First-principles data

Cs2CdPbO4 [No. 10] / DFT (PBEsol) / calculated energy gap 0.93 eV
HgZn3S4 [No. 156], +1% biaxial strain in the (0001) plane / TASK / reciprocal of the direction-averaged inverse hole effective mass 0.605 m_0
Ba4TiSn2RuO12 [R-3m] / DFT (r2SCAN) / cell volume per atom 14.3 Å^3/atom
Sc5Ga3N8 [No. 35] / DFT (r2SCAN) (remark: doubtful) / conduction-band effective mass 0.48 m_0
GdSH [No. 187] / SCAN+rVV10 / conduction-band effective mass 0.37 m_0
SiO2 [No. 180], -1.6% uniaxial strain along [0001] / DFT-LDA / conduction-band effective mass 0.53 m_0 [measured: SiO2 (amorphous): electron mass 0.5 m_e (film, tunnelling effective mass, thermally grown thin oxide, Fowler-Nordheim tunnelling)]
LaAu2GeSb [No. 129] / DFT (r2SCAN) (remark: doubtful) / lattice parameter c 10.53 angstrom
Cu9In2Ge [No. 123], +1% biaxial strain in the (110) plane / r²SCAN+SOC / cell volume per atom 13.5 Å^3/atom
Ta3CoBi [P21/m] / PET-OMat-S (machine-learned potential) / cell volume per atom 18.8 Å^3/atom
NaBe4As3 [No. 123] / PBEsol+D3(BJ) / calculated energy gap 0.20 eV
Hf5ZrC2 [No. 5], on the lattice of Hf5ZrO2 / DFT (r2SCAN) / mean density of states in a window of roughly ±0.2 eV centred on EF 0.646 states/eV per atom
IrPtCuAl3 [No. 25] / LAK / mean density of states in a window of roughly ±0.2 eV centred on EF 0.472 states/eV per atom
Zr2AgGa3 [No. 166] / MN12-SX / calculated energy gap 0.00 eV
PbCd2ZnSe4 [Pm] / DFT (r2SCAN) / conduction-band effective mass 0.18 m_0
PdNiGe2 [No. 99], on the lattice of PdNiSi2 / hybrid DFT (HSE06) / mean density of states in a window of roughly ±0.2 eV centred on EF 0.199 states/eV per atom / mean Fermi speed 9.524 10⁵ m/s
NaLiPb2Cl6 [No. 146] / hybrid DFT (HSE06) (remark: doubtful: it includes the strain energy of another functional's geometry) / E_form -1.48 eV/atom